DFT results

Compound; System; Theory; Remark; Length of the shortest silicon–hydrogen bond [Å]; Largest bond length d(Si–H) [Å]; Length of the shortest silicon–nitrogen bond [Å]; Largest bond length d(Si–N) [Å]; Distance from adsorbate Si to the bonded surface N atom [Å]; Vertical distance above the highest heavy atom of the adsorbate-free surface [Å]
TaN(100) (cubic, clean, distorted); Si atom (bonded to 2 H and 2 N, and to N of the surface) of intact adsorbed SiH2(NEt2)2, adsorbed at an areal density of 0.65/nm²; r²SCAN+rVV10; "the thin slab distorts; the surface is metastable, as it has a lower form"; 1.61; 1.62; 1.84; 1.85; 1.74; 1.2